Within r²SCAN, Zr10BSb6 (space group P-31m, trigonal) is found to have a DOS at EF with SOC of 0.51 per eV per atom.

Within r²SCAN, BaAg2F8 (barium silver fluoride) (space group I-4, tetragonal) is found to have a bulk modulus B of 28 GPa.

MgZr3As4 (space group Cmmm) was studied in r²SCAN, where its Drude plasma energy ħΩ_p equals 4.15 eV, its Fermi-surface rms average of vF equals 5.69 ×10⁵ m/s, its resistivity–mean free path product (ρλ) equals 17.2 ×10⁻¹⁶ Ω m², its lowest Drude plasma frequency equals 3.98 eV, its ħω_p (max) equals 4.36 eV and its ρ0λ along the best axis equals 15.4 ×10⁻¹⁶ Ω m².

The 193Ir Mössbauer effect in Mg-Nb-Ir compound MgNb2Ir2 (space group P4/mbm, tetragonal) was studied in r²SCAN, where its iridium isomer shift referenced to metallic iridium equals 1.64 mm/s.

the Sr-Ag-Bi compound SrAg9Bi2 (space group R-3m, rhombohedral) was studied in r²SCAN, where its formation energy from the elements equals -0.1 eV/atom.

TeO3 (space group R-3c) was studied in r²SCAN, where its mean Bader charge on tellurium atoms equals 3.56 e and its mean Bader charge on oxygen atoms equals -1.19 e.

Pd3PtB (space group Immm) was studied in r²SCAN, where its DOS at EF with SOC equals 0.32 per eV per atom.

the Y-Ag-Au compound Y5Ag4Au (space group P4/mmm, tetragonal) was studied in r²SCAN, where its Drude plasma energy ħΩ_p equals 4.94 eV, its Fermi-surface rms average of vF equals 6.37 ×10⁵ m/s, its resistivity–mean free path product (ρλ) equals 13.3 ×10⁻¹⁶ Ω m², its lowest Drude plasma frequency equals 4.70 eV, its ħω_p (max) equals 5.05 eV and its ρ0λ along the best axis equals 12.3 ×10⁻¹⁶ Ω m².

the Sc-Cu-Zn compound Sc3Cu2Zn9 (space group Immm, orthorhombic) was studied in r²SCAN (remark: metallic, and in good metals electrons carry most of the heat), where its Pugh ratio (K/G) equals 2.66, its longitudinal sound velocity vL equals 4.74 km s⁻¹, its transverse acoustic velocity equals 2.37 km s⁻¹, its average elastic wave velocity vm equals 2.66 km s⁻¹, its θD equals 317 K and its minimum phonon thermal conductivity equals 0.85 W/m-K.

W3MoTe2Se2S4 (space group P3m1) was studied in r2SCAN+rVV10, where its elastic stiffness constant C11 equals 203 GPa, its elastic stiffness constant C12 equals 51.7 GPa, its elastic stiffness constant C13 equals 11.2 GPa, its elastic stiffness constant C33 equals 50.7 GPa, its elastic stiffness constant C44 equals 15.8 GPa and its elastic stiffness constant C14 equals -0.2 GPa.

Within r²SCAN, Yb5Ge4 (space group Pnma) is found to have a density of states at the Fermi level of 2.23 per eV per atom.

the Ca-Cu-Ga compound Ca3Cu2Ga2 (space group Pbcm, orthorhombic) was studied in r²SCAN, where its mean Bader charge on calcium atoms equals 1.32 e, its mean Bader charge on copper atoms equals -0.82 e and its mean Bader charge on gallium atoms equals -1.16 e.

Mg2FeO4 (magnesium iron oxide) (space group Cmmm, orthorhombic) was studied in r2SCAN+U shifted to the HSE06 gap, where its threshold energy for direct absorption of 1 per micrometer equals 3.20 eV, its computed absorption edge offset above Eg equals 0.14 eV, its threshold energy for direct absorption of 10 per micrometer equals 3.58 eV, its absorption coefficient at 589 nm from direct transitions equals 0.00 per μm and its ideal PCE at 0.5 μm absorber thickness (direct transitions only) equals 2.6 %.

the Y-Au-Al compound YAuAl2 (space group Cmcm, orthorhombic) was studied in r²SCAN, where its Au–Al nearest-neighbor distance equals 2.65 Å and its Y–Au nearest-neighbor distance equals 2.96 Å.

TiNi9Ge2 (titanium nickel germanide) (space group P4/mmm, tetragonal) was studied in r²SCAN, where its elastic shear modulus equals 94.7 GPa, its Young's modulus (Y) equals 248 GPa, its Poisson coefficient equals 0.31, its density equals 8.96 g/cm3, its bulk modulus (K) equals 214 GPa and its A^U equals 0.70.

GdY2PdPt2In3 (space group Amm2, orthorhombic) was studied in r²SCAN, where its Drude plasma energy ħΩ_p equals 3.19 eV, its Fermi-surface rms average of vF equals 3.31 ×10⁵ m/s, its resistivity–mean free path product (ρλ) equals 19.8 ×10⁻¹⁶ Ω m², its lowest Drude plasma frequency equals 2.39 eV, its ħω_p (max) equals 4.22 eV and its ρ0λ along the best axis equals 12.4 ×10⁻¹⁶ Ω m².